Relaxed structures from a DFT study of interstitial H in amorphous In-Hf-Zn oxide (In:Hf:Zn = 3:1:2)

They can include metastable forms and reference structures, such as a clean host or a free molecule. Learned potentials proposed many of the starting structures, and made any amorphous part.

A periodic cell (HHf10In30O85Zn20, charge +1), relaxed in r2SCAN:
146
Lattice="12.2033 0 0 0 12.2033 0 0 0 12.2033" pbc="T T T"
O 6.559 8.382 0.379
O 11.456 10.942 0.398
In 10.09 5.508 0.602
O 8.272 1.391 0.658
Zn 3.065 2.296 0.696
O 3.016 5.173 0.916
O 1.473 9.275 1.179
O 2.171 11.772 1.246
In 11.939 2.754 1.268
Hf 1.01 5.893 1.3
O 8.251 6.28 1.303
H 1.863 10.806 1.253
O 5.196 2.051 1.415
Zn 8.611 3.055 1.445
In 6.574 0.405 1.463
O 11.517 7.013 1.463
In 5.055 9.112 1.491
O 7.774 10.736 1.478
In 8.276 8.473 1.605
O 5.727 5.707 1.723
In 11.655 9.188 1.698
O 10.27 3.898 1.96
O 5.101 11.058 2.268
O 0.543 4.369 2.517
O 12.073 1.175 2.636
O 2.634 2.218 2.559
Hf 3.972 5.878 2.656
O 7.508 3.769 2.802
O 9.843 9.236 2.799
O 4.065 7.982 2.88
Zn 2.197 8.834 2.921
O 1.97 6.634 2.976
In 1.992 0.32 3.196
Hf 7.296 5.768 3.246
In 8.731 11.215 3.209
Zn 4.501 2.252 3.28
O 7.407 0.851 3.38
O 7.272 7.867 3.38
Zn 1.803 3.556 3.787
O 0.2 8.792 3.756
O 3.592 4.344 3.937
O 2.866 10.408 3.924
O 9.275 5.962 4.001
In 10.816 4.393 4.155
O 5.418 6.056 4.229
In 10.474 7.729 4.247
O 3.864 0.577 4.333
O 9.738 2.47 4.291
Hf 4.891 11.026 4.27
Hf 7.635 2.525 4.435
Hf 11.361 1.155 4.518
O 7.197 10.687 4.529
O 10.142 11.738 4.56
Zn 1.115 7.19 4.695
O 0.276 3.003 4.849
O 0.899 0.072 4.932
O 5.525 2.599 4.935
Zn 4.029 7.702 5.058
O 7.141 4.539 5.214
O 11.746 6.23 5.158
In 7.241 8.71 5.306
O 5.066 9.265 5.389
Hf 5.016 4.51 5.517
In 1.625 10.425 5.687
O 9.43 8.725 5.759
O 2.22 8.313 5.863
Zn 10.41 10.446 6.031
O 5.55 11.896 6.11
O 10.182 4.284 6.345
O 3.8 6.175 6.308
O 8.03 1.814 6.351
In 7.674 11.877 6.383
In 4.075 1.119 6.48
O 3.02 2.918 6.455
O 11.374 1.362 6.699
In 8.364 5.345 6.682
O 7.152 7.074 6.713
O 12.122 10.07 6.776
In 0.89 2.568 6.902
Zn 9.819 2.51 6.993
O 3.053 11.296 7.048
O 7.254 9.801 7.238
O 1.097 4.59 7.29
In 11.547 5.682 7.302
In 5.138 10.197 7.412
O 9.479 11.448 7.406
Zn 5.422 6.71 7.508
Zn 8.849 8.253 7.641
O 5.242 4.622 7.671
In 2.503 7.681 7.855
In 3.053 4.49 7.974
O 9.616 6.451 7.998
O 0.326 7.277 8.348
O 4.642 8.303 8.261
O 7.129 0.159 8.445
Zn 10.811 0.35 8.359
Zn 7.662 2.073 8.387
O 7.9 4.073 8.382
O 4.331 1.484 8.527
In 12.025 9.375 8.676
Zn 8.249 10.722 8.894
Zn 2.688 11.113 8.947
O 1.033 1.873 8.978
O 9.629 1.906 9.001
O 3.098 6.21 9.139
O 1.991 9.266 9.149
O 9.807 9.193 9.176
Zn 6.279 4.559 9.391
O 11.404 4.744 9.378
O 4.657 10.81 9.413
Zn 2.874 1.952 9.695
O 11.638 11.408 9.699
In 5.646 0.49 9.828
In 9.261 4.995 9.752
O 2.535 3.901 10.105
O 7.233 9.41 10.123
O 7.431 6.227 10.206
In 5.223 8.877 10.294
O 6.958 2.129 10.43
In 0.346 3.302 10.411
In 12.048 6.627 10.371
Zn 8.608 7.913 10.452
O 11.998 8.808 10.802
O 2.083 11.39 10.789
O 8.965 11.737 10.784
Hf 9.053 1.708 11.013
O 10.054 6.556 10.984
Hf 10.408 10.283 11.025
O 5.259 4.492 11.075
Hf 3.377 5.574 11.054
O 4.674 7.072 11.194
O 3.96 1.474 11.289
In 1.864 9.066 11.317
In 0.407 0.228 11.501
O 9.083 3.782 11.527
O 1.652 6.811 11.538
O 11.061 1.768 11.557
Zn 7.532 10.545 11.721
Zn 5.623 2.731 11.813
O 5.908 11.761 11.785
O 3.906 9.553 11.951
In 3.789 11.672 12.046
O 1.294 2.128 12.091
O 12.16 4.702 12.089
In 6.481 6.218 12.065
O 9.299 9 12.055

A periodic cell (HHf10In30O85Zn20, charge +1), relaxed in HSE06:
146
Lattice="12.2033 0 0 0 12.2033 0 0 0 12.2033" pbc="T T T"
O 6.545 8.382 0.42
O 11.474 10.937 0.379
O 8.255 1.401 0.642
In 10.108 5.528 0.623
Zn 3.041 2.256 0.706
O 3.034 5.223 0.898
O 1.468 9.283 1.181
In 11.945 2.757 1.264
Hf 1.029 5.896 1.288
O 8.262 6.297 1.29
H 1.899 10.822 1.267
O 2.252 11.761 1.288
O 5.21 2.03 1.416
Zn 8.625 3.066 1.427
O 11.542 7.022 1.436
In 6.582 0.401 1.466
In 5.029 9.133 1.479
O 7.789 10.749 1.49
In 8.271 8.488 1.614
O 5.745 5.701 1.711
In 11.661 9.19 1.706
O 10.292 3.901 1.945
O 5.135 11.038 2.303
O 0.574 4.365 2.485
O 12.093 1.194 2.635
O 2.646 2.211 2.572
Hf 3.994 5.886 2.652
O 7.532 3.77 2.801
O 9.853 9.229 2.788
O 4.077 7.983 2.871
Zn 2.194 8.823 2.919
O 1.984 6.636 2.979
In 2.007 0.323 3.21
Hf 7.329 5.773 3.222
In 8.723 11.22 3.226
Zn 4.511 2.245 3.277
O 7.433 0.853 3.371
O 7.327 7.864 3.409
Zn 1.808 3.564 3.78
O 0.19 8.77 3.753
O 3.605 4.358 3.938
O 9.32 5.955 3.94
O 2.872 10.384 3.953
In 10.808 4.391 4.179
O 5.454 6.049 4.196
In 10.466 7.725 4.241
O 9.751 2.475 4.307
Hf 4.884 11.017 4.29
O 3.862 0.57 4.354
Hf 7.642 2.528 4.428
Hf 11.378 1.16 4.509
O 10.174 11.734 4.522
O 7.211 10.698 4.564
Zn 1.102 7.176 4.696
O 0.899 0.051 4.916
O 5.547 2.626 4.903
O 0.273 3.016 4.851
Zn 4.01 7.723 5.063
O 7.179 4.55 5.213
O 11.73 6.233 5.177
In 7.249 8.711 5.317
O 5.083 9.258 5.399
Hf 5.057 4.53 5.49
In 1.616 10.414 5.692
O 9.435 8.722 5.752
O 2.206 8.299 5.886
Zn 10.414 10.452 6.013
O 5.53 11.889 6.132
O 8.018 1.805 6.348
O 3.829 6.166 6.272
O 10.167 4.297 6.358
In 7.652 11.877 6.401
In 4.018 1.07 6.51
O 2.974 2.861 6.502
O 11.38 1.368 6.694
In 8.348 5.336 6.725
O 7.151 7.069 6.716
O 12.121 10.069 6.784
In 0.867 2.582 6.923
Zn 9.812 2.505 6.965
O 3.033 11.279 7.047
O 7.245 9.794 7.246
O 1.087 4.597 7.29
In 11.537 5.685 7.313
In 5.145 10.19 7.417
O 9.463 11.441 7.382
Zn 5.404 6.722 7.499
Zn 8.859 8.246 7.631
O 5.238 4.62 7.658
In 3.051 4.506 7.932
In 2.483 7.703 7.879
O 9.611 6.445 8.01
Zn 10.779 0.345 8.347
O 4.621 8.316 8.256
Zn 7.661 2.066 8.387
O 7.902 4.079 8.407
O 0.313 7.28 8.36
O 7.12 0.147 8.452
O 4.301 1.422 8.545
In 12.008 9.37 8.676
Zn 8.242 10.71 8.897
O 1.011 1.891 9.003
O 9.613 1.895 8.992
Zn 2.69 11.101 8.955
O 3.115 6.212 9.103
O 9.797 9.192 9.178
O 1.967 9.27 9.165
Zn 6.272 4.561 9.395
O 11.4 4.754 9.385
O 4.653 10.805 9.412
Zn 2.87 1.978 9.703
O 11.62 11.403 9.686
In 5.647 0.479 9.83
In 9.263 4.998 9.775
O 2.531 3.923 10.081
O 7.21 9.401 10.137
O 7.44 6.222 10.231
In 5.21 8.883 10.285
O 6.942 2.116 10.419
In 0.351 3.326 10.413
In 12.041 6.631 10.376
Zn 8.601 7.91 10.467
O 11.987 8.807 10.792
O 2.06 11.397 10.8
O 8.963 11.726 10.783
Hf 9.045 1.708 11.008
Hf 3.382 5.586 11.03
O 10.063 6.547 11
Hf 10.405 10.276 11.028
O 5.248 4.495 11.074
O 4.688 7.078 11.164
O 3.947 1.474 11.302
In 1.837 9.08 11.326
In 0.371 0.244 11.442
O 9.081 3.772 11.521
O 1.654 6.824 11.51
O 11.049 1.77 11.55
Zn 7.529 10.543 11.728
Zn 5.613 2.727 11.812
O 5.892 11.757 11.792
O 3.892 9.555 11.939
In 3.78 11.67 12.016
O 1.274 2.117 12.084
O 12.176 4.714 12.077
In 6.472 6.238 12.066
O 9.277 9.01 12.055

A periodic cell (HHf10In30O85Zn20, charge -1), relaxed in r2SCAN:
146
Lattice="12.2033 0 0 0 12.2033 0 0 0 12.2033" pbc="T T T"
O 1.39 2.183 0.011
O 12.193 4.874 0.002
In 0.421 0.244 0.11
O 6.576 8.367 0.367
O 11.153 10.979 0.457
O 8.311 1.356 0.648
In 10.103 5.53 0.67
Zn 3.215 2.111 0.751
O 2.967 5.366 0.97
O 1.25 8.478 1.249
H 3.361 0.243 1.318
In 12.114 3.053 1.335
O 8.242 6.293 1.302
In 6.574 0.395 1.43
O 5.242 2.118 1.402
Hf 0.964 6.269 1.407
Zn 8.688 2.997 1.467
In 8.376 8.497 1.543
In 5.135 9.127 1.517
O 7.801 10.721 1.451
O 5.727 5.697 1.726
O 1.259 11.221 1.697
O 11.287 6.866 1.949
O 10.288 3.909 2.007
In 11.905 9.789 2.055
O 5.246 11.013 2.353
O 11.927 1.291 2.454
O 2.598 2.195 2.623
O 0.589 4.576 2.648
Hf 3.979 5.902 2.677
O 7.55 3.767 2.793
O 9.928 9.32 2.759
O 4.126 7.998 2.883
Zn 2.269 8.858 2.899
In 2.143 0.188 3.136
Hf 7.316 5.771 3.232
O 2.034 6.678 3.179
In 8.732 11.231 3.184
Zn 4.498 2.276 3.295
O 7.351 7.89 3.342
O 7.426 0.854 3.35
Zn 1.842 3.61 3.798
O 3.67 4.316 3.918
O 0.314 8.981 3.948
In 10.505 7.661 4.033
O 2.968 10.355 3.974
In 10.867 4.424 4.144
O 9.237 5.914 4.079
O 5.476 6.064 4.242
O 3.933 0.549 4.321
O 9.749 2.459 4.325
Hf 4.964 10.988 4.316
Hf 11.419 1.163 4.389
Hf 7.659 2.522 4.425
O 10.262 11.699 4.433
O 7.236 10.697 4.552
O 0.933 0.083 4.827
O 0.296 2.985 4.809
Zn 1.113 7.257 4.823
O 5.553 2.581 4.938
Zn 4.016 7.712 5.084
O 7.159 4.504 5.232
O 11.732 6.283 5.182
In 7.277 8.691 5.297
O 5.113 9.229 5.429
Hf 5.06 4.505 5.52
O 9.465 8.656 5.663
In 1.591 10.421 5.66
Zn 10.421 10.394 5.93
O 2.264 8.339 5.971
O 5.531 11.873 6.16
O 10.231 4.251 6.343
O 3.837 6.156 6.289
O 8.024 1.798 6.353
O 3.036 2.938 6.413
In 7.654 11.868 6.396
In 4.057 1.115 6.471
O 11.403 1.322 6.643
In 8.41 5.313 6.666
O 7.194 7.055 6.733
O 12.107 10.047 6.756
Zn 9.844 2.449 6.91
In 0.899 2.556 6.856
O 2.978 11.331 7.113
O 1.111 4.591 7.232
O 7.218 9.795 7.219
In 11.564 5.662 7.304
O 9.476 11.402 7.305
Zn 5.431 6.734 7.502
In 5.107 10.215 7.475
Zn 8.911 8.189 7.557
O 5.261 4.635 7.673
In 3.056 4.507 7.946
O 9.655 6.39 8.015
In 2.501 7.731 7.958
Zn 10.824 0.282 8.279
O 4.63 8.318 8.291
Zn 7.703 2.054 8.407
O 7.925 4.061 8.387
O 0.331 7.254 8.372
O 7.138 0.125 8.459
O 4.439 1.569 8.466
In 11.986 9.334 8.654
Zn 8.244 10.653 8.846
O 1.144 1.869 8.885
O 9.669 1.864 8.981
Zn 2.526 11.162 9.049
O 3.133 6.196 9.134
O 9.716 9.116 9.114
O 1.951 9.294 9.247
Zn 6.29 4.578 9.381
O 11.45 4.662 9.423
O 4.522 10.862 9.487
O 11.559 11.253 9.544
Zn 2.956 2.005 9.631
In 5.66 0.505 9.835
In 9.288 4.945 9.783
O 2.499 3.915 10.119
O 7.119 9.415 10.065
O 7.434 6.191 10.21
In 5.138 8.898 10.349
O 7.025 2.114 10.434
In 0.362 3.149 10.421
In 12.042 6.561 10.386
Zn 8.548 7.886 10.37
O 8.96 11.736 10.727
O 11.93 8.781 10.814
Hf 9.144 1.663 11.011
O 10.052 6.524 11.011
Hf 10.42 10.285 10.969
O 1.889 11.38 11.023
O 5.25 4.503 11.07
Hf 3.325 5.581 11.091
O 4.052 1.475 11.166
O 4.652 7.066 11.202
In 1.742 9.104 11.448
O 11.163 1.756 11.539
O 9.138 3.738 11.545
O 1.638 6.824 11.461
Zn 7.552 10.513 11.672
Zn 5.683 2.754 11.777
O 5.915 11.718 11.783
O 9.165 9.013 11.892
In 3.762 11.645 11.988
In 6.463 6.225 12.066
O 3.826 9.528 12.052

A periodic cell (HHf10In30O85Zn20, charge -1), relaxed in HSE06:
146
Lattice="12.2033 0 0 0 12.2033 0 0 0 12.2033" pbc="T T T"
O 1.371 2.197 0.023
O -0.001 4.913 0.024
In 0.408 0.263 0.169
O 6.567 8.37 0.405
O 11.184 10.957 0.447
O 8.307 1.36 0.639
In 10.136 5.586 0.716
Zn 3.205 2.09 0.759
O 2.989 5.411 0.957
O 1.259 8.499 1.239
H 3.362 0.211 1.318
In 12.132 3.095 1.345
O 8.258 6.318 1.296
In 6.583 0.399 1.423
O 5.241 2.1 1.393
Zn 8.703 3.03 1.419
Hf 0.992 6.285 1.407
In 5.11 9.162 1.495
O 7.806 10.73 1.465
In 8.367 8.52 1.557
O 5.75 5.694 1.713
O 1.235 11.244 1.743
O 10.309 3.933 2
O 11.32 6.898 1.963
In 11.907 9.783 2.062
O 11.907 1.324 2.429
O 5.252 11.017 2.369
O 2.603 2.172 2.637
O 0.626 4.596 2.642
Hf 4.008 5.917 2.672
O 7.576 3.771 2.783
O 9.936 9.32 2.761
O 4.149 8.011 2.868
Zn 2.274 8.853 2.904
In 2.17 0.172 3.163
Hf 7.351 5.778 3.212
O 2.062 6.701 3.186
In 8.72 11.239 3.199
O 7.442 0.855 3.337
Zn 4.503 2.271 3.288
O 7.398 7.889 3.37
Zn 1.854 3.61 3.798
O 3.682 4.331 3.911
O 0.328 8.984 3.945
O 9.275 5.909 4.027
In 10.498 7.66 4.031
O 2.975 10.348 3.998
In 10.86 4.424 4.161
O 5.51 6.055 4.214
O 3.941 0.544 4.347
O 9.762 2.466 4.341
Hf 4.972 10.985 4.33
Hf 11.431 1.169 4.368
Hf 7.665 2.528 4.407
O 10.275 11.704 4.402
O 7.237 10.708 4.574
O 0.93 0.076 4.816
O 0.291 2.994 4.803
Zn 1.102 7.253 4.821
O 5.58 2.614 4.886
Zn 3.995 7.732 5.09
O 7.197 4.513 5.234
O 11.719 6.288 5.194
In 7.286 8.692 5.307
O 5.126 9.223 5.433
Hf 5.097 4.518 5.493
O 9.466 8.653 5.66
In 1.571 10.409 5.656
Zn 10.418 10.402 5.915
O 2.253 8.329 5.993
O 5.505 11.862 6.186
O 8.006 1.79 6.345
O 3.86 6.146 6.253
O 3.002 2.89 6.44
O 10.217 4.262 6.353
In 7.63 11.872 6.414
In 3.982 1.054 6.509
O 11.407 1.324 6.634
In 8.392 5.292 6.72
O 7.2 7.048 6.74
O 12.099 10.02 6.749
Zn 9.836 2.436 6.86
In 0.88 2.561 6.864
O 2.934 11.333 7.108
O 1.099 4.589 7.228
O 7.207 9.791 7.22
In 11.555 5.658 7.312
O 9.456 11.398 7.282
Zn 5.419 6.742 7.491
Zn 8.929 8.165 7.547
In 5.119 10.201 7.478
O 5.259 4.637 7.661
In 3.052 4.523 7.901
O 9.657 6.37 8.034
In 2.481 7.745 7.978
Zn 10.796 0.274 8.27
O 4.61 8.326 8.283
Zn 7.707 2.043 8.411
O 7.928 4.061 8.424
O 0.319 7.244 8.383
O 7.129 0.109 8.467
O 4.426 1.532 8.473
In 11.965 9.318 8.646
Zn 8.236 10.634 8.846
O 1.144 1.878 8.883
O 9.656 1.846 8.972
O 3.138 6.193 9.1
O 9.7 9.101 9.115
Zn 2.512 11.152 9.052
O 1.927 9.296 9.25
Zn 6.283 4.586 9.387
O 11.453 4.651 9.448
O 4.513 10.857 9.47
O 11.538 11.222 9.517
Zn 2.964 2.038 9.63
In 5.655 0.493 9.834
In 9.295 4.936 9.822
O 2.488 3.933 10.105
O 7.098 9.404 10.078
O 7.449 6.181 10.24
In 5.124 8.906 10.336
O 7.011 2.091 10.426
In 0.353 3.12 10.411
In 12.047 6.547 10.395
Zn 8.55 7.882 10.389
O 8.962 11.713 10.728
O 11.923 8.767 10.803
Hf 9.145 1.645 11.006
O 10.069 6.508 11.033
Hf 10.428 10.273 10.967
O 1.869 11.376 11.05
O 5.238 4.506 11.069
Hf 3.326 5.591 11.069
O 4.04 1.469 11.168
O 4.666 7.071 11.166
O 1.647 6.84 11.441
In 1.72 9.12 11.443
O 11.169 1.729 11.505
O 9.137 3.704 11.541
Zn 7.55 10.51 11.675
Zn 5.671 2.748 11.765
O 5.9 11.713 11.786
O 9.157 9.019 11.902
O 3.819 9.536 12.03
In 3.751 11.649 11.971
In 6.454 6.25 12.067

A periodic cell (HHf10In30O85Zn20, charge +1), relaxed in r2SCAN:
146
Lattice="12.2033 0 0 0 12.2033 0 0 0 12.2033" pbc="T T T"
O 6.556 8.348 0.407
O 11.546 10.817 0.492
In 10.05 5.379 0.569
Zn 3.071 2.014 0.776
O 8.446 1.351 0.89
O 3.035 5.414 0.877
O 1.348 8.439 1.057
O 2.243 12.178 1.136
Hf 1.011 6.086 1.216
In 12.083 2.876 1.275
O 8.219 6.186 1.295
In 6.604 0.479 1.387
O 5.136 2.024 1.395
O 11.32 6.88 1.545
In 5.06 9.055 1.538
In 8.276 8.334 1.593
In 11.607 9.018 1.645
O 7.694 10.788 1.607
O 5.699 5.689 1.712
Zn 8.949 2.668 2.112
O 10.363 3.917 2.081
O 0.679 4.468 2.413
O 4.899 10.931 2.366
O 12.076 1.214 2.611
O 2.655 2.296 2.676
Hf 3.93 5.902 2.681
Zn 2.054 8.662 2.823
O 9.806 9.143 2.768
O 7.471 3.666 2.904
O 4.018 7.992 2.938
In 1.931 0.392 3.146
O 1.938 6.604 3.063
In 8.986 11.079 3.127
Hf 7.271 5.692 3.203
Zn 4.492 2.194 3.319
H 3.312 10.574 3.341
O 7.282 7.845 3.401
O 6.782 0.81 3.543
O 2.377 10.424 3.59
O 0.092 8.71 3.717
Zn 1.768 3.668 3.797
O 3.536 4.434 4.009
O 9.548 2.244 4.109
O 9.204 5.919 4.086
In 10.803 4.434 4.177
O 5.474 6.025 4.181
In 10.448 7.671 4.24
Hf 5.565 11.421 4.216
O 3.907 0.404 4.358
Hf 11.344 1.184 4.501
O 10.364 11.625 4.476
Hf 7.429 2.508 4.595
O 7.573 10.777 4.646
O 0.176 3.062 4.787
Zn 1.106 7.228 4.754
O 0.972 0.245 5.001
O 5.366 2.623 5.036
Zn 4.078 7.951 4.999
O 11.741 6.219 5.172
O 5.19 9.533 5.204
O 7.072 4.462 5.304
In 7.297 8.73 5.312
Hf 4.946 4.612 5.527
In 1.667 10.567 5.708
O 2.246 8.47 5.8
O 9.471 8.696 5.786
Zn 10.457 10.41 6.034
O 3.853 6.387 6.207
O 5.712 12.033 6.222
O 10.14 4.234 6.307
O 8.06 1.829 6.424
In 4.077 1.137 6.476
O 2.953 2.891 6.459
In 7.815 11.899 6.564
O 11.319 1.392 6.678
In 8.35 5.343 6.66
O 7.16 7.089 6.712
O 12.183 10.132 6.78
In 0.865 2.551 6.855
Zn 9.808 2.534 7.147
O 3.107 11.336 7.075
O 1.091 4.592 7.212
In 11.534 5.659 7.279
O 7.271 9.811 7.266
In 5.147 10.265 7.354
Zn 5.405 6.778 7.483
O 9.601 11.407 7.475
O 5.171 4.697 7.649
Zn 8.854 8.238 7.667
In 2.512 7.691 7.777
In 3.005 4.42 8.004
O 9.607 6.415 7.986
O 4.638 8.384 8.195
O 0.305 7.29 8.271
Zn 10.899 0.368 8.424
O 7.868 4.044 8.39
O 4.396 1.535 8.516
O 7.227 0.151 8.595
Zn 7.69 2.069 8.579
In 12.031 9.388 8.664
O 1.041 1.887 8.929
O 3.137 6.209 9.041
Zn 8.29 10.682 8.996
Zn 2.69 11.085 8.984
O 9.686 1.894 9.112
O 1.996 9.24 9.113
O 9.788 9.175 9.213
Zn 6.242 4.671 9.338
O 11.398 4.705 9.328
O 4.665 10.824 9.411
Zn 2.884 1.912 9.682
In 9.25 4.972 9.735
O 11.655 11.356 9.719
In 5.641 0.48 9.884
O 2.546 3.889 10.066
O 7.42 6.197 10.2
O 7.234 9.383 10.174
In 11.989 6.604 10.289
In 5.212 8.896 10.261
In 0.36 3.287 10.404
Zn 8.618 7.906 10.482
O 7.022 2.031 10.622
O 11.981 8.766 10.775
O 2.052 11.282 10.83
O 9.006 11.72 10.909
O 5.244 4.48 11.033
Hf 3.36 5.59 10.99
O 10.019 6.539 10.975
Hf 10.478 10.303 11.048
O 4.701 7.062 11.084
O 4.004 1.367 11.221
Hf 9.137 1.717 11.174
O 1.611 6.714 11.329
In 1.848 9.015 11.285
O 9.218 3.756 11.477
O 11.14 1.671 11.713
Zn 5.553 2.747 11.797
Zn 7.575 10.485 11.802
In 0.573 0.202 11.868
O 5.914 11.666 11.852
In 6.434 6.178 12.046
O 3.876 9.463 11.989
O 1.372 2.246 12.052
O 12.139 4.746 12.067
O 9.297 9.034 12.1
In 3.782 11.568 12.092

A periodic cell (HHf10In30O85Zn20, charge +1), relaxed in HSE06:
146
Lattice="12.2033 0 0 0 12.2033 0 0 0 12.2033" pbc="T T T"
O 6.54 8.342 0.452
O 11.558 10.785 0.487
In 10.065 5.376 0.57
Zn 3.063 2.01 0.781
O 3.068 5.463 0.848
O 8.428 1.381 0.895
O 1.351 8.453 1.044
O 2.258 12.178 1.141
Hf 1.03 6.074 1.19
In 12.08 2.87 1.26
O 8.233 6.19 1.288
In 6.61 0.489 1.392
O 5.147 2.02 1.389
O 11.345 6.869 1.499
In 5.026 9.076 1.519
In 8.269 8.326 1.598
In 11.607 8.989 1.639
O 7.697 10.813 1.622
O 5.717 5.682 1.703
Zn 8.961 2.686 2.124
O 10.393 3.926 2.088
O 0.758 4.435 2.331
O 4.894 10.913 2.396
O 12.1 1.222 2.608
O 2.678 2.273 2.688
Hf 3.946 5.905 2.672
Zn 2.048 8.65 2.814
O 9.809 9.123 2.755
O 7.48 3.667 2.928
O 4.025 7.989 2.926
O 1.946 6.598 3.05
In 8.982 11.04 3.143
In 1.953 0.382 3.151
Hf 7.29 5.698 3.189
Zn 4.514 2.183 3.319
O 7.325 7.838 3.43
H 3.312 10.55 3.364
O 6.768 0.821 3.55
O 2.377 10.41 3.603
O 0.073 8.67 3.699
Zn 1.772 3.662 3.772
O 3.546 4.443 4.004
O 9.562 2.271 4.128
O 9.223 5.91 4.057
In 10.752 4.405 4.219
O 5.493 6.013 4.157
In 10.433 7.659 4.246
Hf 5.569 11.425 4.224
O 3.908 0.4 4.376
O 10.362 11.639 4.449
Hf 11.367 1.184 4.491
Hf 7.427 2.513 4.613
Zn 1.088 7.202 4.738
O 7.572 10.781 4.66
O 0.17 3.077 4.779
O 0.966 0.218 4.978
O 5.369 2.635 5.045
Zn 4.06 7.972 4.992
O 11.717 6.208 5.181
O 5.196 9.534 5.215
O 7.083 4.464 5.325
In 7.293 8.733 5.325
Hf 4.957 4.63 5.515
In 1.664 10.561 5.714
O 2.227 8.457 5.804
O 9.469 8.702 5.775
Zn 10.46 10.424 6.019
O 3.871 6.391 6.181
O 5.705 12.036 6.231
O 10.119 4.24 6.333
O 8.058 1.817 6.434
In 4.073 1.137 6.482
O 2.937 2.875 6.492
In 7.797 11.897 6.582
O 11.339 1.4 6.673
In 8.325 5.328 6.711
O 7.164 7.09 6.72
O 12.182 10.117 6.773
In 0.857 2.577 6.868
Zn 9.809 2.518 7.138
O 3.098 11.329 7.069
O 1.087 4.609 7.206
In 11.525 5.665 7.283
O 7.249 9.816 7.267
In 5.136 10.277 7.349
Zn 5.389 6.803 7.473
O 9.585 11.403 7.454
O 5.166 4.717 7.649
Zn 8.869 8.225 7.652
In 2.492 7.718 7.782
In 3.002 4.452 7.979
O 9.603 6.403 7.993
O 4.614 8.41 8.183
O 0.289 7.299 8.271
Zn 10.87 0.356 8.42
O 7.875 4.044 8.421
O 4.4 1.504 8.516
O 7.22 0.136 8.608
Zn 7.702 2.056 8.604
In 12.013 9.389 8.658
O 1.05 1.93 8.932
O 3.13 6.233 9.014
Zn 8.266 10.658 8.997
Zn 2.683 11.08 8.986
O 9.687 1.883 9.12
O 1.972 9.247 9.118
O 9.764 9.166 9.214
Zn 6.244 4.681 9.346
O 11.408 4.716 9.325
O 4.655 10.835 9.41
Zn 2.902 1.938 9.674
O 11.631 11.323 9.693
In 9.265 4.965 9.754
In 5.643 0.478 9.892
O 2.568 3.918 10.042
O 7.436 6.187 10.228
In 5.196 8.916 10.242
O 7.208 9.379 10.194
In 11.985 6.613 10.284
In 0.414 3.332 10.392
Zn 8.614 7.899 10.495
O 7.023 2.021 10.624
O 11.97 8.761 10.762
O 2.025 11.287 10.84
O 9.007 11.712 10.922
O 5.241 4.493 11.037
Hf 3.374 5.62 10.967
O 10.031 6.527 10.979
O 4.724 7.079 11.046
Hf 10.474 10.295 11.047
O 4.003 1.369 11.22
Hf 9.155 1.704 11.193
O 1.611 6.721 11.307
In 1.822 9.034 11.283
O 9.25 3.745 11.48
O 11.126 1.613 11.779
Zn 5.561 2.753 11.795
Zn 7.571 10.488 11.814
In 0.571 0.197 11.918
O 5.898 11.672 11.868
O 1.363 2.238 12.034
O 12.149 4.739 12.038
In 6.426 6.196 12.047
O 3.863 9.477 11.97
O 9.276 9.037 12.102
In 3.769 11.577 12.064
